With detailed balance with unit sticking on RPBE//rev-vdW-DF2, we obtain for AlH$_{2}$I adsorbed on the Al-terminated (110) surface of γ-TiAl (remark: the same calculation in rev-vdW-DF2 missed its lab check on binding energies; a bond is so stretched that an adsorbate may be little more than its pieces) a log10 of the desorption rate constant in s⁻¹ (200 °C) of 0.6, a log10 of the desorption rate constant in s⁻¹ (300 °C) of 3.5 and a log10 of the desorption rate constant in s⁻¹ (400 °C) of 5.5.

With detailed balance with unit sticking on r2SCAN+rVV10//rev-vdW-DF2, we obtain for HN(CH$_{3}$)$_{2}$* on Si-terminated TiSi(210) (cell axes b < c < a) (remark: the same calculation in rev-vdW-DF2 missed its lab check on binding energies) a log10 of the desorption rate constant in s⁻¹ (200 °C) of 2.0, a log10 of the desorption rate constant in s⁻¹ (300 °C) of 4.6 and a log10 of the desorption rate constant in s⁻¹ (400 °C) of 6.3.

With detailed balance with unit sticking on r2SCAN+rVV10//rev-vdW-DF2, we obtain for the CH$_{3}$CCH/Ru(0001) adsorption system (remark: the same calculation in rev-vdW-DF2 missed its lab check on binding energies) a log10 of the desorption rate constant in s⁻¹ (200 °C) of -18.5, a log10 of the desorption rate constant in s⁻¹ (300 °C) of -12.3 and a log10 of the desorption rate constant in s⁻¹ (400 °C) of -8.0.

Calculations on the cyclic fragment cyclo[CH(SiCl$_{3}$)CHCHCHCH] on the Si-terminated IrSi(011) slab (cell axes b < a < c) with detailed balance with unit sticking on rev-vdW-DF2 (remark: this method missed its lab check on binding energies) yield a log10 of the desorption rate constant in s⁻¹ (200 °C) of 0.6, a log10 of the desorption rate constant in s⁻¹ (300 °C) of 3.8 and a log10 of the desorption rate constant in s⁻¹ (400 °C) of 6.1.

With detailed balance with unit sticking on optB88-vdW//rev-vdW-DF2, we obtain for Si$_{3}$H$_{8}$ adsorbed on the Si-terminated C54 TiSi$_{2}$(111) surface (remark: the same calculation in rev-vdW-DF2 missed its lab check on binding energies; some starts fell apart, so it may be short-lived) a log10 of the desorption rate constant in s⁻¹ (200 °C) of 10.7, a log10 of the desorption rate constant in s⁻¹ (300 °C) of 12.0 and a log10 of the desorption rate constant in s⁻¹ (400 °C) of 12.9.

With detailed balance with unit sticking on r2SCAN+rVV10//rev-vdW-DF2, we obtain for I2 adsorbed on the Si-terminated (112) surface of tetragonal WSi$_{2}$ (remark: the same calculation in rev-vdW-DF2 missed its lab check on binding energies; some starts fell apart, so it may be short-lived) a log10 of the desorption rate constant in s⁻¹ (200 °C) of 1.3, a log10 of the desorption rate constant in s⁻¹ (300 °C) of 3.7 and a log10 of the desorption rate constant in s⁻¹ (400 °C) of 5.4.

Calculations on SiCl3OH adsorbed on Si-terminated Mo5Si3(110) with detailed balance with unit sticking on rev-vdW-DF2 (remark: this method missed its lab check on binding energies) yield a log10 of the desorption rate constant in s⁻¹ (200 °C) of 12.1, a log10 of the desorption rate constant in s⁻¹ (300 °C) of 12.9 and a log10 of the desorption rate constant in s⁻¹ (400 °C) of 13.4.

Calculations on C$_{2}$H$_{4}$ adsorbed on the (110) facet of Al$_{3}$Ti with Al as the terminating layer with detailed balance with unit sticking on optB88-vdW//rev-vdW-DF2 (remark: the same calculation in rev-vdW-DF2 missed its lab check on binding energies) yield a log10 of the desorption rate constant in s⁻¹ (200 °C) of 11.8, a log10 of the desorption rate constant in s⁻¹ (300 °C) of 12.6 and a log10 of the desorption rate constant in s⁻¹ (400 °C) of 13.2.

With detailed balance with unit sticking on optB88-vdW//rev-vdW-DF2, we obtain for MoF5 adsorbed on Si-terminated tetragonal MoSi2(112) (remark: the same calculation in rev-vdW-DF2 missed its lab check on binding energies) a log10 of the desorption rate constant in s⁻¹ (200 °C) of -11.5, a log10 of the desorption rate constant in s⁻¹ (300 °C) of -6.4 and a log10 of the desorption rate constant in s⁻¹ (400 °C) of -2.8.

With detailed balance with unit sticking on r2SCAN+rVV10//rev-vdW-DF2, we obtain for the CH$_{3}$CHNCH$_{3}$ adsorbate on the Al/Ir-terminated IrAl(110) facet (remark: the same calculation in rev-vdW-DF2 missed its lab check on binding energies) a log10 of the desorption rate constant in s⁻¹ (200 °C) of 1.7, a log10 of the desorption rate constant in s⁻¹ (300 °C) of 4.7 and a log10 of the desorption rate constant in s⁻¹ (400 °C) of 6.7.

With detailed balance with unit sticking on r2SCAN+rVV10//rev-vdW-DF2, we obtain for Al(CH3)2F adsorbed on Mo(110) (remark: the same calculation in rev-vdW-DF2 missed its lab check on binding energies; a pose with a barely broken bond is lower; some starts fell apart, so it may be short-lived) a log10 of the desorption rate constant in s⁻¹ (200 °C) of -3.5, a log10 of the desorption rate constant in s⁻¹ (300 °C) of 0.2 and a log10 of the desorption rate constant in s⁻¹ (400 °C) of 2.8.

With detailed balance with unit sticking on optB88-vdW//rev-vdW-DF2, we obtain for the AlH$_{3}$/W(110) adsorption system (remark: the same calculation in rev-vdW-DF2 missed its lab check on binding energies) a log10 of the desorption rate constant in s⁻¹ (200 °C) of -18.8, a log10 of the desorption rate constant in s⁻¹ (300 °C) of -12.8 and a log10 of the desorption rate constant in s⁻¹ (400 °C) of -8.6.

Calculations on N2 adsorbed on Si-terminated MnP-type RhSi(011) (axes b < a < c) with detailed balance with unit sticking on rev-vdW-DF2 (remark: this method missed its lab check on binding energies) yield a log10 of the desorption rate constant in s⁻¹ (200 °C) of 12.2, a log10 of the desorption rate constant in s⁻¹ (300 °C) of 12.3 and a log10 of the desorption rate constant in s⁻¹ (400 °C) of 12.3.

With detailed balance with unit sticking on optB88-vdW//rev-vdW-DF2, we obtain for Al(C2H5)2Cp adsorbed on Al-terminated Al3Ta(110) (remark: the same calculation in rev-vdW-DF2 missed its lab check on binding energies; some starts fell apart, so it may be short-lived) a log10 of the desorption rate constant in s⁻¹ (200 °C) of 7.9, a log10 of the desorption rate constant in s⁻¹ (300 °C) of 9.6 and a log10 of the desorption rate constant in s⁻¹ (400 °C) of 10.8.

With detailed balance with unit sticking on r2SCAN+rVV10//rev-vdW-DF2, we obtain for the HCOOH/Ir(111) adsorption system (remark: the same calculation in rev-vdW-DF2 missed its lab check on binding energies) a log10 of the desorption rate constant in s⁻¹ (200 °C) of 6.8, a log10 of the desorption rate constant in s⁻¹ (300 °C) of 8.5 and a log10 of the desorption rate constant in s⁻¹ (400 °C) of 9.6.

Calculations on NH3 adsorbed on Si-terminated ZrSi2(021) (axes c < a < b) with detailed balance with unit sticking on optB88-vdW//rev-vdW-DF2 (remark: the same calculation in rev-vdW-DF2 missed its lab check on binding energies) yield a log10 of the desorption rate constant in s⁻¹ (200 °C) of 6.6, a log10 of the desorption rate constant in s⁻¹ (300 °C) of 8.2 and a log10 of the desorption rate constant in s⁻¹ (400 °C) of 9.3.